Calculated properties

Compound  Symmetry  System  Theory  Remark  Result
trigonal ordered Mg0.125Cd0.875O  P3m1, #156  interstitial Cd, Δμ at the growth limit of lowest defect ΔHf  r2SCAN with HSE06 band edges  further charges may be stable  formation energy at the VBM for charge state +2 -2.37 eV; formation energy at the VBM for charge state +1 -0.99 eV; formation energy at the VBM for charge state 0 0.45 eV
monoclinic CaZn3O4  Cm, #8  interstitial Ca, Δμ at the growth limit of lowest defect ΔHf  r2SCAN with HSE06 band edges  further charges may be stable  formation energy at the VBM for charge state +1 -0.07 eV